First-principles data

When the saddle point for the gas-phase SiF4 + CH3CH2OH → SiF3OCH2CH3 + HF protonolysis reaction (reaction path with spin multiplicity 1) is calculated with ωB97X-D3(BJ), the magnitude of the imaginary frequency is 792 cm-1 and the total Hirshfeld charge on the first reactant's atoms is -0.23 e.
When one V atom on a substrate-free 1H-MoTe2 single layer with an isolated Te vacancy in the upper atomic plane of Te (at the lowest-energy site) is calculated with r²SCAN+rVV10, the height above the sheet's mid-plane is 1.29 Å, the Bader charge of V is 0.76 e, the Hirshfeld moment of V is 1.82 μB, the net spin moment is 1 μB, the shortest V-Mo distance is 2.54 Å and the shortest V-Te distance is 3.05 Å.
When the product complex of the gas-phase abstraction Rh(EtCp)(CO)2 + O → Rh(cyclo[C(CHCH3)CHCHCHCH])(CO)2 + OH (triplet) is calculated with r²SCAN-D4//ωB97X-D3(BJ) (remark: not checked against measurements), the enthalpy at 298 K relative to the separated reactants is -171.3 kJ/mol.
When the F-Mg pair (F_O–Mg_Ga) in monoclinic gallium oxide (charge +1, spin 1/2, on the O site with 3 Ga at a mean 1.91 Å and the Ga site with 6 O at a mean 2.00 Å, about C1 symmetry, nucleus: Ga with 6 O at 1.93 to 2.11 Å, 2.11 Å from the atom with the most spin) is calculated with r²SCAN on HSE06 geometries (remark: the isotropic part lacks core polarization; in a test radical the isotropic part was over 25% off the all-electron value), the isotropic ⁶⁹Ga hyperfine coupling a is -40.2 MHz and the axial ⁶⁹Ga hyperfine coupling b (A∥ = a + 2b) is -0.64 MHz.
We ran HSE06 on the N-N pair (N_O–N_O) in InGaZnO4 (IGZO) [P2/m] (Ga and Zn ordered in rows, charge -1, spin 1/2, on the O site with 2 Ga and 2 Zn at a mean 2.03 Å and the O site with 2 Ga and 2 Zn at a mean 2.03 Å, about C1 symmetry, nucleus: N with 2 Ga at 1.91 to 1.94 Å and 1 Zn at 1.98 Å, part of the defect and with the most spin) and found that its principal ¹⁴N hyperfine value (smallest in size) is -8.11 MHz, its principal ¹⁴N hyperfine value (middle in size) is -8.27 MHz, its principal ¹⁴N hyperfine value (largest in size) is 108 MHz and its core-polarization part of the isotropic ¹⁴N hyperfine coupling is -39.8 MHz.
We ran HSE06 on Se substituting for O (Se_O) in wurtzite zinc oxide [P6_3mc] (overall spin moment 0 μB when the defect charge is +2, 1 μB when it is +1) (remark: one vibration describes it poorly; such barriers missed their lab check, and real ones can be far lower) and found that its classical capture barrier from the configuration-coordinate curves (hole capture at charge +1) is 0.73 eV.
We ran HSE06 ΔSCF on r²SCAN+rVV10 geometries on a surface Hf atom (bonded to 4 O, and to F of the adsorbate; 0.6 Å below the adsorbate-free surface's top heavy atom) beside reacted MoF6 (split into F4Mo (on Hf and O) and 2 × F (on Hf)) on clean m-HfO2(001) (adsorption density 0.95 nm⁻²) (remark: its lab check passed, but had no case like this; the surface is metastable, as it has a lower form; its calibration, in a metal, may not carry over; other products may be lower; less sure for a transition metal in a compound) and found that its core-level Hf 4f7/2 binding energy (from the vacuum level of the adsorbate-free surface, calibrated to one measured line) is 22.23 eV.
When gaseous TaCl3(OH) (name: trichloro(hydroxo)tantalum) is calculated with G0W0@ωB97X-D3(BJ)//ωB97X-D3(BJ) (remark: not checked against measurements), the binding energy of occupied level 7 (counted from the highest, with levels of like energy grouped) is 12.8 eV, the binding energy of occupied level 8 (counted from the highest, with levels of like energy grouped) is 13.2 eV, the binding energy of occupied level 9 (counted from the highest, with levels of like energy grouped) is 13.4 eV, the binding energy of occupied level 10 (counted from the highest, with levels of like energy grouped) is 13.8 eV, the binding energy of occupied level 11 (counted from the highest, with levels of like energy grouped) is 14.0 eV and the binding energy of occupied level 12 (counted from the highest, with levels of like energy grouped) is 14.0 eV.